| Compound | Symmetry | Case | Method | Remark | Result |
|---|---|---|---|---|---|
| nickel monosilicide | Pnma | ruthenium impurity atoms dissolved, rich limits from the elemental reference phases or the onset of spontaneous vacancy formation, neglecting secondary compound phases | RPBE on r2SCAN geometries | not checked against measurements | Q_int (equilibrium, Ni-rich, from the most stable site) 3.39 eV; Q_int (equilibrium, Si-rich, from the most stable site) 4.31 eV |
| silicon-I | - | Te-vacancy complex (V(Si)–Te(Si)), total spin moment of 1 μB in the -1 charge state and 0 μB in the -2 charge state | r2SCAN meta-GGA | it has rearranged away from the named sites; such values missed their lab check | Franck–Condon energy E_FC in final charge state -1, from the ground-state geometry of initial charge state -2 0.14 eV; Franck–Condon energy E_FC in final charge state -2, from the ground-state geometry of initial charge state -1 0.29 eV |
| a-InGaZnO (In:Ga:Zn = 1:3:2) | - | Zn atom (neighbours O at 1.93, 2.04 and 2.08 Å; H at 1.58 Å; nearest metal Ga at 2.92 Å; 1.58 Å from the defect) at an O vacancy holding one H (charge -1; as H on metal; the missing O was bonded to 2 Ga and 1 Zn; nearest metals Zn at 1.9 Å, Ga at 2.0 Å, Ga at 2.7 Å, Ga at 3.2 Å and In at 3.4 Å) | LAK ΔSCF on r2SCAN geometries | not checked against measurements; a learned potential made the glass; metals trap two of the electrons, and in HSE06 such forms are almost never as stable as charge +1; without the cell's charged background, about 0.2 eV higher per unit of positive charge | ΔBE(Zn 2p) relative to the Zn mean in the defect-free film 0.05 eV |
| low-density a-InGaZnO4 (ρ = 4.75 g/cm³) | - | O atom (bonded to 3 In and 1 Zn; 3.18 Å from the defect) at an O vacancy (charge 0; the missing O was bonded to 3 In; nearest metals In at 1.8 Å, In at 1.9 Å, In at 2.3 Å, Ga at 3.2 Å and Zn at 3.6 Å) | HSE06 on r2SCAN geometries | such values missed their lab check; a learned potential made the glass | ¹⁷O quadrupole coupling constant (C_Q) 3.50 MHz |
| the fifth transition state in the aqueous cleavage of the Si-N bond of Si(NH2)2-NH in the ring Si(NH2)2NH(SiH2NH)2 (a cluster model of silicon nitride) by water (helped by H3PO4) | - | 3 further explicit waters, etchant at 1 mol/L, associative path; at this point: Si-N breaks | ωB97M-V/SMD//B3LYP-D4 | - | Si–N(leaving group) Wiberg bond index 0.19; net atomic charge of the silicon centre from intrinsic atomic orbitals 1.78 e; leaving N atom charge (IAO) -0.98 e |
| bare C54-TiSi2(001) | - | Cl atom (bonded to Hf, and to Ti of the surface; one of 3 alike) of intact adsorbed HfCl4, coverage 0.64 per nm² | r2SCAN ΔSCF on r2SCAN+rVV10 geometries | its lab check passed, but had no case like this; the thin slab distorts; the surface is metastable, as it has a lower form; partly dissociated, with a bond stretched by over 18% | Cl 2p3/2 BE (vs. E_F, one-point calibration to experiment) 199.08 eV |
| amorphous SiO2 film surface with an areal OH density of 4.1/nm² | - | reaction O-H* + Hf(NMe2)4 → O-Hf(NMe2)3* + HNMe2 (Hf(NMe2)4 = tetrakis(dimethylamido)hafnium) at a full inhibitor layer of dichlorodimethylsilane (bound by SiMe2Cl2 + H* → SiC2H6Cl* + HCl; 2.8 per nm²), slab cell with a surface area of 1.45 nm² | HSE06-D3(BJ)//r2SCAN+rVV10 | not checked against measurements; one patch of a glass that a learned potential made; the slab has a lower form | ΔE_r for forming the adsorbed products from the non-interacting reactants -1.22 eV; E(separated products) − E(separated reactants) -0.96 eV |
| a-InGaZnO (In:Ga:Zn = 3:1:2) | - | Ga atom (bonded to 5 O; 3.95 Å from the defect) at an O vacancy holding one H (charge -1; as H on metal; the missing O was bonded to 2 In, 1 Ga and 1 Zn; nearest metals Zn at 1.9 Å, Ga at 2.0 Å, In at 2.1 Å, In at 2.4 Å and Ga at 3.4 Å) | r2SCAN meta-GGA | such values missed their lab check; a learned potential made the glass; it may ionize in a larger cell; metals trap two of the electrons, and in HSE06 such forms are almost never as stable as charge +1 | ⁷¹Ga QCC (C_Q) -22.9 MHz; asymmetry η_Q of the quadrupole coupling tensor 0.61 |